First-principles data

MoCoSi (F-43m)
functional: PET-OMat-S (machine-learned potential)
remark: without LO-TO splitting
ω$_{max}$(Γ): 317 cm-1

Al$_5$Cu$_4$Fe (P4/mmm, No. 123)
functional: DFT (PBEsol)
remark: without LO-TO splitting
ω$_{max}$(Γ): 425 cm-1

N$_3$Ti$_2$Zr (Immm, No. 71)
functional: PET-OMat-S (machine-learned potential)
remark: without LO-TO splitting
ω$_{max}$(Γ): 551 cm-1

As$_2$GaIn$_2$P (Cm, No. 8)
functional: DFT (PBEsol)
remark: without LO-TO splitting
ω$_{max}$(Γ): 339 cm-1